## Nb2WSi2 (P4/mbm), (100) surface plane, 9.8 Å film
BEEF-vdW results
workfunction: 4.59 eV

## palmierite-type Ba3Nb2O8 (R-3m), Au_Nb, 1 in 4
r2SCAN results
total spin moment ms of the cell: 2 μB
maximum local spin moment: 0.550 μB

## CaTlTeI (R3m), neutral I_i, 28-atom cell
DD-RSH-CAM results
calculated maximum gap around the Fermi energy: 1.832 eV

## alpha-tantalum, (311) surface plane, 6.4 Å film
vdW-DF2 results
DOS near EF (about ±0.2 eV): 1.283 states/eV per atom

## Lu3Pd4 (R-3), Cu_Pd (site 2 of 3), 1 in 16
HSE06 results
substitution energy E_sub: 1.58 eV

## LiAgMn2TiSe6 (P312)
PBEsol results
net spin moment: 0.64 μB/atom

## Mg2C3 (magnesium sesquicarbide) (P21/c), F_C (2-fold site), 1 in 18
HSE06 results
unit-cell parameter a: 5.311 Å
unit-cell parameter b: 6.428 Å
lattice parameter c: 3.686 Å
mean dopant-site bond length (CN = 2): 1.699 Å
change in average atomic volume: 0.545 %

## Ta2Al (I4/mcm), (101) surface plane, 17.8 Å film
LDA results
calculated Eg: 0.00 eV
observed: bulk Ta2Al (P42/mnm): band gap = 0 eV (metallic, no gap)

## BaCa2Mg9 (C2/m), Cd_Mg (site 2 of 3), 1 in 27
r2SCAN results
unit-cell parameter a: 10.86 Å
unit-cell parameter b: 6.272 Å
lattice parameter c: 10.71 Å
mean dopant-site bond length (CN = 6): 3.090 Å
change in average atomic volume: -0.528 %

## ordered TaPtSi0.75Ge0.25 (Cm)
MACE-MPA-0 (machine-learned potential) results
bulk modulus B0: 161 GPa

## CrNi3Mo4B4 (Aem2)
r2SCAN results
DOS near EF (about ±0.4 eV): 0.649 states/eV per atom
mixing energy relative to CrMoB and NiMoB in the P4/nbm structure: 11.27 meV/atom

## 6R-TaSe2 (R3m), As substituting for Ta (site 2 of 2), 1 in 8
rVV10 results
DOS near EF (about ±0.4 eV): 0.393 states/eV per atom

## Rh3Al4 (R-3m), (0001) surface plane, 13.4 Å film
SCAN+rVV10 results
DOS near EF (about ±0.2 eV): 0.460 states/eV per atom

## cubic niobium-tin, Sb_Sn, 1 in 8
PBEsol results
substitution energy E_sub: -0.47 eV

## NbMn2S6 (C2/m)
r2SCAN+D3(BJ) results
net spin moment: 0.58 μB/atom

## Ru2CoAl3 (P-3m1), (11-20) surface plane, 10.4 Å film
PBEsol results
net spin moment: 0.08 μB/atom